ωB97X-D3(BJ) gives the gas-phase silylation Ni(tmeda)Cl2 + SiH2Cl2 → Ni(SiHCl2)(tmeda)Cl + HCl (tmeda: tetramethylethylenediamine) a Ni–Cl interatomic distance for the bond that reacts in the first reactant of 2.21 Å, a MBO of the reacting Ni–Cl bond in reactant 1 of 0.83, a Ni Hirshfeld charge (first reactant) of 0.28 e, a separation between the H and Si atoms of the second reactant's reacting bond of 1.47 Å and a second-reactant Mayer bond order for the H–Si bond that undergoes reaction of 0.94.